Crystal & Case & Method & Remark & Result \\
\hline
porous organosilicate glass (SiCOH) with two methyl groups to three Si (modelled as Si27C18O45H54) & one Xe atom, at one cell's lowest site, centred 2.95 Å from the nearest atom of the undisturbed glass, closest contact Xe to H 3.23 Å & r2SCAN+rVV10 & not checked against measurements; the glass is a bond-switching model & incorporation energy relative to the isolated gas species (negative if bound) -0.30 eV; ZPE correction to E$_{sol}$ 0.01 eV \\
H$_{2}$S adsorbed on bare Ti-terminated TiN(111) & coverage 1.08 per nm², reacted: split into S (on Ti) and 2 × H (on Ti), 2 S-H bonds opened & r2SCAN+rVV10 & this method missed its lab check; the slab's magnetism is unchecked; the slab's magnetism is probably much exaggerated; other products may be lower & E$_{ads}$ for reactive adsorption from the gas phase (negative if exothermic) -6.46 eV \\